Simulation summary

AMSET without the carriers' screening of phonons (r²SCAN's bands fitted to HSE06's, with spin-orbit coupling) predicts that BeGeN2 (Pna21) has a mobility of holes at 900 K by AMSET of 5 cm²/(V s), a peak power factor with holes at 900 K by AMSET of 13.9 μW/(cm K²), a Seebeck coefficient with 10¹⁹ holes per cm³ at 900 K by AMSET of 519 μV/K, a peak figure of merit with holes at 900 K for an assumed lattice of 0.75, a mobility of holes at 900 K by AMSET along the second-best axis of 5 cm²/(V s) and a rate at which polar phonons scatter holes in the pure crystal at 900 K of 238.1 per ps.